Simulation summary

TiSi [No. 62], random vacancies on the Si sublattice, 24% of Si sites or 12.0 defects per 100 total sites, initial magnetic moments parallel / r²SCAN on PBEsol geometries (remark: the lattice partly rebuilt itself on relaxing; a cell changed shape, which a film might not allow; not fully relaxed; this functional tends to overestimate metals' moments; relaxed without spin) / density of states at the Fermi level 0.69 states/(eV atom)
chlorinated α-Al2O3(0001), with 5.1 terminal Cl and 5.1 bridging OH per nm², surface Al atom (bonded to 5 O; 4.1 Å below the adsorbate-free surface's top heavy atom) beside the adsorbed product of the step O-H* + SiH(NMe2)3 → O-SiH(NMe2)2* + HNMe2, coverage 0.73 per nm² / r²SCAN ΔSCF on r²SCAN+rVV10 geometries (remark: its lab check passed, but had no case like this; its calibration, in a metal, may not carry over; the product may have lower forms) / core-level Al 2p3/2 binding energy (from the vacuum level of the adsorbate-free surface, calibrated to one measured line) 81.48 eV
TiSi₂ [No. 70], vanadium-for-titanium substitution / r2SCAN / Bader charge of V 0.89 e / magnetic moment of V 0 μB / relaxation volume -4.8 Å³ / shortest V-Si distance 2.51 Å / shortest V-Ti distance 3.20 Å
OH on bare t-W₂N(001) (β-Mo₂N structure type), molecular adsorption, coverage 0.68 nm⁻² / r²SCAN+rVV10 (remark: the clean slab may have lower forms; the surface is metastable, as it has a lower form; a bond of the surface opens) / shortest bond from adsorbate O to surface W 2.17 Å / largest change in O-H bond length on adsorption -0.006 Å
cubic BP, erbium-for-boron substitution / G0W0 from r²SCAN + r²SCAN relaxation energies (remark: not converged with the cell's size; not checked against measurements; 4f levels left out) / transition level above valence band (+1/0) 0.40 eV
(100) surface of AgCl, reaction Ag(hfac)* → Ag vacancy + Ag(hfac)(g) at a top Ag atom (originally bonded to 4 Cl), 1.81 nm² surface cell / ωB97M-V//r²SCAN+rVV10 (remark: not checked against measurements; includes a rearrangement of the surface; the whole slab distorted, so it may not be the real surface) / desorption energy of the etch product 2.39 eV
F interstitial in amorphous In-Zn-O (In:Zn = 2:1), site where it relaxes to a fluoride ion in the -1 charge state, d(F–Zn) = 2.07 Å, d(F–In) = 2.18, 2.47 Å, E_F = E_C, μ_F = ½E(F₂) / HSE06 (relaxed in HSE06) (remark: a learned potential made the glass; not checked against measurements; one site in one model; the glass itself moved as HSE06 relaxed it) / formation energy (charge -1) -2.83 eV
alpha-cristobalite SiO₂ (101) surface carrying 4.9 × 10¹⁴ single silanols/cm², band of the bend of OH bonded to Si (mixed with the Si-O stretch of OH bonded to Si; motion of the slab's own bonds; the lower in wavenumber of 2 such; one mode per cell) at the reacting site before the step O-SiMe3* + AlMe3 → O-AlMe2* + SiMe4 (earlier: SiMe3(NMe2) binds at O-H and loses NMe2 as HNMe2), cell area 1.6 nm² / r²SCAN+rVV10 (remark: not checked against measurements) / infrared intensity (per cell, field normal to the surface) 0.4 km/mol